Computed values

Q: What does HSEsol give for the sodium cadmium tin sulfide Na$_2$CdSnS$_4$ (C2)?
A: The computed band gap E$_g$ is 3.00 eV.

Q: What does hybrid DFT (HSE06) give for KBaB5O9 (P21/c) (on the r2SCAN structure)?
A: The computed band gap E$_g$ is 6.81 eV.